Computed values

compound & space group & method & density of states within about 0.2 eV of the Fermi level [states/eV per atom] & spin polarisation near the Fermi level [%] & shear modulus (Hill average) [GPa] & Young's modulus (Hill average) [GPa] & largest spin moment on one atom [μB] & Poisson's ratio (Hill average) \\
\hline
Au$_{5}$CoFePt & #25 & r2SCAN meta-GGA & 0.512 & -53.36 & 28.64 & 81.20 & 3.344 & 0.417 \\